{"formula": "wurtzite-type AlN with calcium substituted on 16.7% and zirconium on 16.7% of the cation sites", "case": "(0001)-oriented film at +3% biaxial strain, single Al32Ca8Zr8N48 special quasirandom structure, lowest unconstrained polarization-switching path found for 48 formula units", "xc": "HSE06 on r2SCAN+rVV10 geometries", "computed electronic band gap (at the transition state) [eV]": 2.90}
{"formula": "PtSSe-on-PtS2 bilayer, AbC AbC stacked, with the PtSSe layer ordered Se-Pt-S upward", "case": "stacking sequence read from the bottom up, capital letters denote anions, lattice-matched by strain", "xc": "HSE06 on r2SCAN+rVV10 geometries", "remark": "not checked against measurements", "computed electronic band gap [eV]": 1.64}
{"formula": "ferroelectric orthorhombic HfO2 (space group Pca21) with 3.12% of the anion sites occupied by S", "case": "Hf32O62S2 supercell, cell shape and volume relaxed to zero stress", "xc": "HSE06 on r2SCAN+rVV10 geometries", "remark": "not checked against measurements", "computed electronic band gap (counting any defect levels) [eV]": 4.18}
{"formula": "polar orthorhombic (Pca21) HfO2 with Sc on 12.5% of the cation sites and compensating vacancies on 3.12% of the O sites", "case": "film constrained in plane to the (001) net of the polar phase, biaxially strained by 0%, own lowest-energy orientation, alloy modeled by one Hf28Sc4O62 SQS", "xc": "HSE06 on r2SCAN+rVV10 geometries", "remark": "not checked against measurements", "computed electronic band gap (counting any defect levels) [eV]": 5.44}
{"formula": "P42/nmc tetragonal HfO2 containing 6.25% barium and 12.5% tantalum on the metal sites", "case": "fully relaxed, single Hf26Ta4Ba2O64 SQS", "xc": "PBEsol", "remark": "not checked against measurements; the tetragonal cell is distorted, and is tetragonal only on average", "computed electronic band gap (counting any defect levels) [eV]": 3.37}
{"formula": "rock-salt CaO supercell with 1 of its 16 Ca atoms replaced by Zn", "case": "I4mm structure at its equilibrium lattice parameters", "xc": "DD-PBE0 on r2SCAN+rVV10 geometries", "remark": "not checked against measurements; functionals give different space groups", "computed electronic band gap [eV]": 6.27}
{"formula": "polar orthorhombic (Pca21) HfO2 with In on 6.25% of the cation sites and compensating vacancies on 1.56% of the O sites", "case": "film constrained in plane to the (111) net of the polar phase, biaxially strained by 0%, own lowest-energy orientation, alloy modeled by one Hf30In2O63 SQS", "xc": "HSE06 on r2SCAN+rVV10 geometries", "remark": "not checked against measurements", "computed electronic band gap (counting any defect levels) [eV]": 5.07}
{"formula": "polar orthorhombic (Pca21) Hf0.5Zr0.5O2 with Ba on 3.12% of the cation sites and compensating vacancies on 1.56% of the O sites", "case": "(001) film at +3% biaxial strain, one quasi-random Zr16Hf15BaO63 cell, lowest unconstrained path found for polarization reversal in 32 formula units", "xc": "HSE06 on r2SCAN+rVV10 geometries", "computed electronic band gap (at the transition state) [eV]": 5.24}
{"formula": "polar orthorhombic (Pca21) ZrO2 with Sr on 3.12% of the cation sites and W on 3.12% of the cation sites", "case": "stress-free, one quasi-random Zr30SrWO64 cell", "xc": "HSE06 on r2SCAN+rVV10 geometries", "remark": "not checked against measurements", "computed electronic band gap (counting any defect levels) [eV]": 3.93}
{"formula": "Ba- and W-codoped o-Hf0.5Zr0.5O2 (Pca2₁), Ba at 6.25% and W at 6.25% of the cation sublattice", "case": "zero stress, single Hf14Zr14Ba2W2O64 SQS, homogeneous polarization switching via the tetragonal phase", "xc": "HSE06 on r2SCAN+rVV10 geometries", "remark": "the tetragonal structure is distorted", "computed electronic band gap (at the transition state) [eV]": 4.09}
{"formula": "parallel bilayer of CdI2-type ZnBr2 on GaSe in AbbA CaB stacking", "case": "stacking sequence read from the bottom up, capital letters denote anions, lattice-matched by strain", "xc": "HSE06 on r2SCAN+rVV10 geometries", "remark": "not checked against measurements", "computed electronic band gap [eV]": 2.92}
{"formula": "perovskite BaTiO3 with 6 Sr for Ba and 6 Hf for Ti in 8 formula units", "case": "one quasi-random cell, stress-free, space group Cc", "xc": "DD-PBE0 on r2SCAN+rVV10 geometries", "remark": "not checked against measurements", "computed electronic band gap [eV]": 4.89}
{"formula": "rock-salt MgO co-substituted with 2 Al at Mg sites and 2 N at O sites in 16 formula units", "case": "lowest arrangement found, stress-free, space group Fmmm", "xc": "r2SCAN+rVV10", "remark": "not checked against measurements", "computed electronic band gap [eV]": 4.47}
{"formula": "planar-constrained hexagonal h-ZnS with 41.7% of the cations replaced by Mg", "case": "fully relaxed, single Zn28Mg20S48 SQS", "xc": "PBEsol", "remark": "the same calculation in HSE06 missed its lab check", "computed electronic band gap (counting any defect levels) [eV]": 1.57}
{"formula": "Hf0.5Zr0.5O2:(Y,F) in the polar Pca2₁ phase, 12.5% cation-site Y and 6.25% anion-site F", "case": "fully relaxed, single Hf14Zr14Y4O60F4 SQS", "xc": "r2SCAN+rVV10", "remark": "not checked against measurements", "computed electronic band gap (counting any defect levels) [eV]": 4.59}
{"formula": "antipolar orthorhombic (Pbca) Hf0.5Zr0.5O2 with Be on 3.12% of the cation sites and compensating vacancies on 1.56% of the O sites", "case": "clamped to the polar phase's (001) plane at 0% biaxial strain, in its own lowest orientation, one quasi-random Zr16Hf15BeO63 cell", "xc": "HSE06 on r2SCAN+rVV10 geometries", "remark": "not checked against measurements", "computed electronic band gap (counting any defect levels) [eV]": 5.54}